Calculations on monoclinic Ga₆Al₂P₄Sb₃As [Cm] with hybrid DFT (HSE06) yield a density of 4.543 g/cm^3, a mean NN distance of 2.427 Å, a lattice parameter a of 13.31 Å, a b of 8.096 Å, a c-axis lattice parameter of 9.675 Å and a lattice angle β of the conventional cell of 133.4 °.
Calculations on CsCN5O2 [Cc] with hybrid DFT (HSE06) yield a density of 2.554 g/cm^3, a mean NN distance of 1.495 Å, a lattice parameter a of 12.60 Å, a b of 5.551 Å, a c-axis lattice parameter of 9.220 Å and a lattice angle β of the conventional cell of 94.97 °.
With DFT (r2SCAN), we obtain for Cs2IrCl4IBr [I4mm] a density of 4.582 g/cm^3, a mean NN distance of 2.694 Å, a lattice parameter a of 7.802 Å, a c-axis lattice parameter of 9.605 Å, a mean nearest-neighbour (NN) separation for bromine of 2.493 Å and a mean nearest-neighbour (NN) separation for iodine of 2.637 Å.
Calculations on orthorhombic Fr₃RbCuAg₃ [Fmmm] with DFT (r2SCAN) yield a density of 5.519 g/cm^3, a mean NN distance of 3.763 Å, a lattice parameter a of 8.821 Å, a b of 12.48 Å, a c-axis lattice parameter of 24.97 Å and a mean nearest-neighbour (NN) distance of silver for a coordination number of 8 of 3.824 Å.
Calculations on alpha-Sr₃P₂O₈ with DFT (r2SCAN) yield a density of 4.518 g/cm^3, a mean NN distance of 1.758 Å, a lattice parameter a of 5.394 Å, a c-axis lattice parameter of 19.82 Å and a mean nearest-neighbour (NN) distance of phosphorus for a coordination number of 4 of 1.542 Å. When Sr3P2O8 (R-3m) is measured, the density is 4.53 g/cm³ (trigonal) and a = 5.389, c = 19.79 Å (rhombohedral, hexagonal axes).
Calculations on TaVB2 [Pm] with DFT (r2SCAN) yield a density of 10.32 g/cm^3, a mean NN distance of 2.074 Å, a mean nearest-neighbour (NN) distance of tantalum for a coordination number of 7 of 2.366 Å and a mean nearest-neighbour (NN) distance of vanadium for a coordination number of 7 of 2.334 Å.
Calculations on orthorhombic Ni₂Cu₂In₃ [Fmm2] with DFT (r2SCAN) yield a density of 9.281 g/cm^3, a mean NN distance of 2.659 Å and a mean nearest-neighbour (NN) distance of indium for a coordination number of 14 of 2.890 Å.
With DFT (r2SCAN), we obtain for Ge3SnSiC3 [Cm] a density of 5.622 g/cm^3, a mean NN distance of 2.023 Å, a mean nearest-neighbour (NN) distance of silicon for a coordination number of 3 of 1.925 Å and a mean nearest-neighbour (NN) distance of tin for a coordination number of 3 of 2.226 Å.
Calculations on rhombohedral GeCr₂VS₆ [R3] with DFT-PBEsol yield a density of 4.126 g/cm^3, a mean NN distance of 2.352 Å, a lattice parameter a of 6.041 Å, a c-axis lattice parameter of 16.04 Å and a mean nearest-neighbour (NN) distance of sulfur for a coordination number of 4 of 2.402 Å.
With HSE06+D3, we obtain for monoclinic NbV₃O₁₀ [Pm] a density of 3.784 g/cm^3, a mean NN distance of 1.712 Å, a lattice parameter a of 4.160 Å, a b of 3.611 Å, a c-axis lattice parameter of 11.85 Å and a lattice angle β of the conventional cell of 90.44 °.
Calculations on Mn7CrCo4Ge4 [P-43m] with DFT-PBEsol (remark: doubtful) yield a density of 8.815 g/cm^3, a mean NN distance of 2.431 Å, a lattice parameter a of 5.661 Å, a mean nearest-neighbour (NN) distance of chromium for a coordination number of 8 of 2.456 Å and a mean nearest-neighbour (NN) distance of manganese for a coordination number of 8 of 2.450 Å.
Calculations on hexagonal SnO₂ [P6₃22] with hybrid DFT (HSE06) yield a density of 3.368 g/cm^3, a mean NN distance of 1.920 Å, a lattice parameter a of 5.788 Å, a c-axis lattice parameter of 10.25 Å and a mean nearest-neighbour (NN) distance of tin for a coordination number of 4 of 1.926 Å. Experiment gives SnO2 (tetragonal, P42/mnm) a density of 6.85 g/cm³ (298 K).
With hybrid DFT (HSE06), we obtain for triclinic Ca₃Bi₃As₂PSe₂S [P1] a density of 5.878 g/cm^3, a mean NN distance of 2.814 Å, a lattice parameter a of 7.214 Å, a b of 7.216 Å, a c-axis lattice parameter of 7.405 Å and a mean nearest-neighbour (NN) distance of sulfur for a coordination number of 6 of 2.975 Å.
With hybrid DFT (HSE06), we obtain for orthorhombic Li₂SOH₂ [Pmn2₁] a density of 1.600 g/cm^3, a mean NN distance of 1.433 Å, a lattice parameter a of 5.507 Å, a b of 4.703 Å, a c-axis lattice parameter of 5.125 Å and a mean nearest-neighbour (NN) separation for oxygen of 0.968 Å.
Calculations on orthorhombic TaV₃Co₂ [Fmm2] with DFT (r2SCAN) yield a density of 9.498 g/cm^3, a mean NN distance of 2.439 Å, a lattice parameter a of 4.780 Å, a b of 8.238 Å, a c-axis lattice parameter of 8.020 Å and a mean nearest-neighbour (NN) distance of tantalum for a coordination number of 15 of 2.830 Å.
Calculations on orthorhombic Sc₆Ru₅ [Immm] with DFT (r2SCAN) yield a density of 6.613 g/cm^3, a mean NN distance of 2.719 Å, a lattice parameter a of 4.528 Å, a b of 6.394 Å, a c-axis lattice parameter of 13.44 Å and a mean nearest-neighbour (NN) distance of ruthenium for a coordination number of 8 of 2.759 Å.